DFT results

| compound | case | method | remark | result |
|---|---|---|---|---|
| an isolated pair of neutral In and Te atoms | lowest electronic state found, relative to the separate atoms | scalar-relativistic ωB97M-V | not checked against measurements | interatomic potential at 0.35 Å 9381.6 eV; interatomic potential at 0.4 Å 6541.6 eV; interatomic potential at 0.45 Å 4755.5 eV; interatomic potential at 0.5 Å 3534.8 eV; interatomic potential at 0.6 Å 2007.3 eV; interatomic potential at 0.7 Å 1171.4 eV |
| an isolated pair of neutral Te and W atoms | lowest electronic state found, relative to the separate atoms | scalar-relativistic Hartree-Fock | not checked against measurements; lacks spin-orbit coupling, which matters here | interatomic potential at 1.1 Å 202.9 eV; interatomic potential at 1.2 Å 135.7 eV; interatomic potential at 1.3 Å 92.25 eV; interatomic potential at 1.4 Å 62.55 eV; interatomic potential at 1.5 Å 42.26 eV; interatomic potential at 1.6 Å 28.34 eV |
| isolated neutral Si–W atom pair | lowest-energy electronic solution found, vs. two non-interacting atoms | scalar-relativistic Hartree-Fock | not checked against measurements | interatomic potential at 0.6 Å 807.9 eV; interatomic potential at 0.7 Å 477.9 eV; interatomic potential at 0.8 Å 299.5 eV |
| isolated neutral V–Se atom pair | lowest-energy electronic solution found, vs. two non-interacting atoms | scalar-relativistic MP2 | not checked against measurements; less sure, as one determinant describes the pair poorly | interatomic potential at 1.2 Å 43.52 eV |
| isolated neutral Mg–Ta atom pair | lowest-energy electronic solution found, vs. two non-interacting atoms | scalar-relativistic LDA | not checked against measurements; lacks spin-orbit coupling, which matters here | interatomic potential at 0.9 Å 158.3 eV; interatomic potential at 1 Å 104.8 eV; interatomic potential at 1.1 Å 69.10 eV; interatomic potential at 1.2 Å 45.64 eV; interatomic potential at 1.3 Å 30.37 eV; interatomic potential at 1.4 Å 20.41 eV |
| isolated neutral H–Ge atom pair | lowest-energy electronic solution found, vs. two non-interacting atoms | scalar-relativistic Hartree-Fock | not checked against measurements | interatomic potential at 0.25 Å 421.3 eV; interatomic potential at 0.3 Å 272.8 eV; interatomic potential at 0.35 Å 185.4 eV; interatomic potential at 0.4 Å 131.5 eV; interatomic potential at 0.45 Å 96.72 eV; interatomic potential at 0.5 Å 73.13 eV |
| isolated neutral Be–Ar atom pair | lowest-energy electronic solution found, vs. two non-interacting atoms | scalar-relativistic r2SCAN | not checked against measurements | interatomic potential at 0.07 Å 9332.3 eV; interatomic potential at 0.1 Å 5549.2 eV; interatomic potential at 0.125 Å 3916.4 eV; interatomic potential at 0.15 Å 2911.9 eV; interatomic potential at 0.2 Å 1785.5 eV; interatomic potential at 0.25 Å 1180.7 eV |
| isolated neutral Si–Re atom pair | lowest-energy electronic solution found, vs. two non-interacting atoms | scalar-relativistic Hartree-Fock | not checked against measurements | interatomic potential at 0.6 Å 820.5 eV; interatomic potential at 0.7 Å 486.4 eV; interatomic potential at 0.8 Å 303.4 eV |
| isolated neutral Ti–Se atom pair | lowest-energy electronic solution found, vs. two non-interacting atoms | scalar-relativistic MP2 | not checked against measurements | interatomic potential at 0.25 Å 8068.9 eV; interatomic potential at 0.3 Å 5255.6 eV; interatomic potential at 0.35 Å 3629.2 eV; interatomic potential at 0.4 Å 2563.3 eV; interatomic potential at 0.45 Å 1786.6 eV; interatomic potential at 0.5 Å 1278.9 eV |
| isolated neutral Sr–Ir atom pair | lowest-energy electronic solution found, vs. two non-interacting atoms | scalar-relativistic PBE0 | not checked against measurements; lacks spin-orbit coupling, which matters here | interatomic potential at 1.1 Å 141.3 eV; interatomic potential at 1.2 Å 87.17 eV; interatomic potential at 1.3 Å 53.33 eV; interatomic potential at 1.4 Å 31.92 eV; interatomic potential at 1.5 Å 18.36 eV; interatomic potential at 1.6 Å 9.865 eV |
| isolated neutral H–As atom pair | lowest-energy electronic solution found, vs. two non-interacting atoms | scalar-relativistic PBE0 | not checked against measurements | interatomic potential at 0.6 Å 45.92 eV; interatomic potential at 0.7 Å 27.00 eV; interatomic potential at 0.8 Å 15.22 eV; interatomic potential at 0.9 Å 7.836 eV; interatomic potential at 1 Å 3.234 eV; interatomic potential at 1.1 Å 0.409 eV |
| isolated neutral Be–Ne atom pair | lowest-energy electronic solution found, vs. two non-interacting atoms | scalar-relativistic CCSD(T) | not checked against measurements | interatomic potential at 0.6 Å 82.47 eV; interatomic potential at 0.7 Å 46.58 eV; interatomic potential at 0.8 Å 26.63 eV; interatomic potential at 0.9 Å 15.55 eV; interatomic potential at 1 Å 9.372 eV; interatomic potential at 1.1 Å 5.907 eV |
| isolated neutral Ca–Cr atom pair | lowest-energy electronic solution found, vs. two non-interacting atoms | scalar-relativistic LDA | not checked against measurements | interatomic potential at 1.8 Å 1.282 eV; interatomic potential at 2 Å 0.433 eV; interatomic potential at 2.2 Å 0.081 eV; interatomic potential at 2.4 Å -0.480 eV; interatomic potential at 2.6 Å -0.826 eV |
| isolated neutral Sr–Zr atom pair | lowest-energy electronic solution found, vs. two non-interacting atoms | scalar-relativistic ωB97M-V | not checked against measurements | interatomic potential at 1.3 Å 61.71 eV; interatomic potential at 1.4 Å 41.74 eV; interatomic potential at 1.5 Å 28.34 eV; interatomic potential at 1.6 Å 19.24 eV; interatomic potential at 1.8 Å 8.894 eV; interatomic potential at 2 Å 3.972 eV |
| an isolated pair of neutral C and Rb atoms | lowest electronic state found, relative to the separate atoms | scalar-relativistic LDA | not checked against measurements | interatomic potential at 0.9 Å 69.85 eV; interatomic potential at 1 Å 42.67 eV; interatomic potential at 1.1 Å 26.06 eV; interatomic potential at 1.2 Å 15.97 eV; interatomic potential at 1.3 Å 9.825 eV; interatomic potential at 1.4 Å 6.010 eV |
| isolated neutral Mg–In atom pair | lowest-energy electronic solution found, vs. two non-interacting atoms | scalar-relativistic LDA | not checked against measurements | interatomic potential at 0.5 Å 1119.4 eV; interatomic potential at 0.6 Å 639.7 eV; interatomic potential at 0.7 Å 392.6 eV; interatomic potential at 0.8 Å 253.0 eV; interatomic potential at 0.9 Å 161.2 eV; interatomic potential at 1 Å 101.4 eV |
| isolated neutral Ne–Rb atom pair | lowest-energy electronic solution found, vs. two non-interacting atoms | scalar-relativistic CCSD(T) | not checked against measurements | interatomic potential at 0.5 Å 782.8 eV; interatomic potential at 0.6 Å 460.9 eV; interatomic potential at 0.7 Å 272.2 eV; interatomic potential at 0.8 Å 163.6 eV; interatomic potential at 0.9 Å 102.8 eV; interatomic potential at 1 Å 67.82 eV |
| isolated neutral Co–Sn atom pair | lowest-energy electronic solution found, vs. two non-interacting atoms | scalar-relativistic ωB97M-V | not checked against measurements | interatomic potential at 0.3 Å 8479.2 eV; interatomic potential at 0.35 Å 5716.1 eV; interatomic potential at 0.4 Å 3986.3 eV; interatomic potential at 0.45 Å 2878.0 eV; interatomic potential at 0.5 Å 2078.6 eV; interatomic potential at 0.6 Å 1099.8 eV |
| an isolated pair of neutral Ru and Ag atoms | lowest electronic state found, relative to the separate atoms | scalar-relativistic LDA | not checked against measurements | interatomic potential at 0.35 Å 8211.6 eV; interatomic potential at 0.4 Å 5622.1 eV; interatomic potential at 0.45 Å 4004.5 eV; interatomic potential at 0.5 Å 2953.9 eV; interatomic potential at 0.6 Å 1685.3 eV; interatomic potential at 0.7 Å 973.5 eV |
| an isolated pair of neutral Rb atoms | lowest electronic state found, relative to the separate atoms | scalar-relativistic LDA | not checked against measurements | interatomic potential at 2.2 Å 3.436 eV; interatomic potential at 2.4 Å 1.694 eV; interatomic potential at 2.6 Å 0.768 eV; interatomic potential at 2.8 Å 0.242 eV; interatomic potential at 3 Å -0.085 eV; interatomic potential at 3.25 Å -0.349 eV |
| an isolated pair of neutral Br and Y atoms | lowest electronic state found, relative to the separate atoms | scalar-relativistic ωB97M-V | not checked against measurements | interatomic potential at 0.3 Å 8666.7 eV; interatomic potential at 0.35 Å 5840.9 eV; interatomic potential at 0.4 Å 4045.1 eV; interatomic potential at 0.45 Å 2920.9 eV; interatomic potential at 0.5 Å 2171.7 eV; interatomic potential at 0.6 Å 1160.2 eV |
| isolated neutral Ag–Cd atom pair | lowest-energy electronic solution found, vs. two non-interacting atoms | scalar-relativistic MP2 | not checked against measurements; less sure, as one determinant describes the pair poorly | interatomic potential at 1.3 Å 73.14 eV |
| isolated neutral Na–K atom pair | lowest-energy electronic solution found, vs. two non-interacting atoms | scalar-relativistic Hartree-Fock | not checked against measurements | interatomic potential at 2.6 Å 0.772 eV; interatomic potential at 2.8 Å 0.485 eV |
| isolated neutral P–Cs atom pair | lowest-energy electronic solution found, vs. two non-interacting atoms | scalar-relativistic ωB97M-V | not checked against measurements | interatomic potential at 2 Å 2.246 eV; interatomic potential at 2.2 Å 0.528 eV; interatomic potential at 2.4 Å -0.198 eV; interatomic potential at 2.6 Å -0.834 eV |